Compound  Space group  Method  Voigt–Reuss–Hill shear modulus [GPa]  Polycrystalline Young's modulus (Hill) [GPa]  Elastic stiffness constant C11 [GPa]  Elastic stiffness constant C12 [GPa]  Elastic stiffness constant C13 [GPa]  Elastic stiffness constant C33 [GPa]
ordered HgS0.5Te0.5  I-42d  DFT (PBEsol)  14.60  39.91  60.87  44.19  44.63  60.52
In6AlAs7  R3m  DFT (PBEsol)  27.66  71.50  99.72  39.26  32.85  107.5